First-principles data

r²SCAN gives Fe₃Ir₁₂V (space group P4/mmm, #123) a magnetic moment per atom of 0.00 μB/atom.
r²SCAN gives AgCrS₄Ti (space group I2₁2₁2₁, #24) a mean local plus induced spin moment per Cr atom of 3 μB.
r2SCAN+rVV10 predicts that Pd(SO₄)₂·2H₂O (space group P2₁/c, #14) has an intralayer electron effective mass of 13 mₑ, a density-of-states mass of conduction electrons of 16 mₑ, an effective density of states in the conduction band at 300 K of 1.5e+21 cm⁻³, an energy offset of the second conduction band from the first of 0.00 eV, an effective mass (holes) of 18 mₑ and a hole mass mh along the layers of 19 mₑ.
r²SCAN predicts that Ti3Nb2Mn (space group P21/m) has an average Bader charge of Ti of 0.74 e, an average Bader charge of Nb of -0.48 e and an average Bader charge of Mn of -1.25 e.
r²SCAN gives GeRuY (space group Pnma, #62) a R(450 nm) of 46 %, a R(550 nm) of 45 %, a R(633 nm) of 47 % and a R(650 nm) of 49 %.
r2SCAN+U gives Cs₂CuF₁₂Ni₃ (space group R3̄m, #166) a volume per atom of 14.6 Å3/atom.
r2SCAN+rVV10 predicts that P₂Rb₄S₆ (space group P2₁/c, #14) has an E_form of -1.13 eV/atom.
r²SCAN predicts that AgGaLa (space group P6̄m2, #187) has a Vzz(Ag) of 20.0 ×10²¹ V/m², an EFG asymmetry (Ag) of 0.00, a Vzz(Ga) of 7.48 ×10²¹ V/m², an EFG asymmetry (Ga) of 0.00, a magnitude of the Ga quadrupole coupling constant of 30.9 MHz and a Ga NQR frequency ν_NQR (highest line) of 15.5 MHz.
r²SCAN predicts that Sc3Pu(BO3)4 (space group C2) has a magnetic moment on the plutonium atom of 4.47 μB.
r²SCAN gives La6FeGa2 (space group P-62m) an E_form of -0.28 eV/atom.
r²SCAN gives Ag₁₅Sr₂Zn₂ (space group R3̄m, #166) a hyperbolic bandwidth of 0.00 eV and a mean imaginary dielectric constant ε₂ due to interband transitions at wavelengths of 800 to 2500 nm of 46.
r²SCAN predicts that BIrNi (space group F4̄3m, #216) has a density of states at the Fermi level with spin-orbit coupling of 0.60 per eV per atom and a cohesive energy Ec including the spin-orbit interaction of 5.95 eV/atom.